Calculated properties

elementary step CH3OH* → CH3* + OH* on CoSi2(110) with mixed Co/Si termination
functional: harmonic transition-state theory on optB88-vdW//rev-vdW-DF2
remark: the same calculation in rev-vdW-DF2 missed its lab check on barriers
log10 of the rate constant of the forward reaction in s⁻¹ at 200 °C: 3.4
log10 of the rate constant of the forward reaction in s⁻¹ at 300 °C: 5.3
log10 of the rate constant of the forward reaction in s⁻¹ at 400 °C: 6.6
log10 k_b (s⁻¹ per site, unit coverages) at 300 °C: -7.1
base-10 logarithm of the reactive sticking coefficient at 300 °C: -5.1

the reaction Ir(CH2CHCH2)2* + O* → Ir(CH2CHCH2)(CH2CCH2)* + OH* on Ir(111)
functional: harmonic transition-state theory on rev-vdW-DF2
remark: this method missed its lab check on barriers
log10 of the forward rate constant in site⁻¹ s⁻¹ at 200 °C and unit coverages: 1.9
log10 of the forward rate constant in site⁻¹ s⁻¹ at 300 °C and unit coverages: 3.8
log10 of the forward rate constant in site⁻¹ s⁻¹ at 400 °C and unit coverages: 5.2
log10 k_b (s⁻¹ per site, unit coverages) at 300 °C: 3.5

elementary step CH3NH* → CH3* + NH* on RuAl(110) with mixed Al/Ru termination
functional: harmonic transition-state theory on r2SCAN+rVV10//rev-vdW-DF2
remark: the same calculation in rev-vdW-DF2 missed its lab check on barriers; the slab's lower magnetic state isn't used
log10 of the rate constant of the forward reaction in s⁻¹ at 200 °C: -0.1
log10 of the rate constant of the forward reaction in s⁻¹ at 300 °C: 2.2
log10 of the rate constant of the forward reaction in s⁻¹ at 400 °C: 3.9
log10 k_b (s⁻¹ per site, unit coverages) at 300 °C: -5.4

Langmuir–Hinshelwood step HCl* + O* → OH* + Cl* on the (0001) surface of Ru precovered with 9.8 O per nm², lateral cell area: 1.02 nm²
functional: harmonic transition-state theory on rev-vdW-DF2
remark: this method missed its lab check on clean surfaces' barriers
log10 of the forward rate constant in site⁻¹ s⁻¹ at 200 °C and unit coverages: 11.9
log10 of the forward rate constant in site⁻¹ s⁻¹ at 300 °C and unit coverages: 12.1
log10 of the forward rate constant in site⁻¹ s⁻¹ at 400 °C and unit coverages: 12.2
log10 k_b (s⁻¹ per site, unit coverages) at 300 °C: 6.7

detachment of the CCHCHCHCHCH ring from Mo(cyclo[CCHCHCHCHCH])(C6H6)* on Mo(110), with the ring and Mo(C6H6) both remaining adsorbed
functional: harmonic transition-state theory on RPBE//rev-vdW-DF2
remark: an adsorbate's ring lies on the surface, and has nearly left its metal; the saddle has no imaginary mode on a rigid slab
log10 of the rate constant of the forward reaction in s⁻¹ at 200 °C: 3.9
log10 of the rate constant of the forward reaction in s⁻¹ at 300 °C: 5.5
log10 of the rate constant of the forward reaction in s⁻¹ at 400 °C: 6.7
log10 k_b (s⁻¹ per site, unit coverages) at 300 °C: 8.3

the reaction HI* → H* + I* on Rh(111) precovered with 1.9 (Cp) per nm², 1.57 nm² cell
functional: harmonic transition-state theory on r2SCAN+rVV10//rev-vdW-DF2
remark: the same calculation in rev-vdW-DF2 missed its lab check on clean surfaces' barriers; the saddle is mainly another motion than the bond's breaking; the slab's lower magnetic state isn't used
log10 of the rate constant of the forward reaction in s⁻¹ at 200 °C: 12.3
log10 of the rate constant of the forward reaction in s⁻¹ at 300 °C: 12.4
log10 of the rate constant of the forward reaction in s⁻¹ at 400 °C: 12.4
log10 k_b (s⁻¹ per site, unit coverages) at 300 °C: -7.0

CH3CH(CH3)NCHCHNC(CH3)CH3(ads) → CH3CH(CH3)NCHCHNC(CH2)CH3(ads) + H(ads) on NiSi(010) (Ni/Si termination, b < a < c)
functional: harmonic transition-state theory on optB88-vdW//rev-vdW-DF2
remark: the same calculation in rev-vdW-DF2 missed its lab check on barriers
log10 of the rate constant of the forward reaction in s⁻¹ at 200 °C: 3.8
log10 of the rate constant of the forward reaction in s⁻¹ at 300 °C: 5.5
log10 of the rate constant of the forward reaction in s⁻¹ at 400 °C: 6.6
log10 k_b (s⁻¹ per site, unit coverages) at 300 °C: 2.5